[HISS] tetragonal Ba2SrIn (P4mm): density of states within about 0.4 eV of the Fermi level = 0.982 states/eV per atom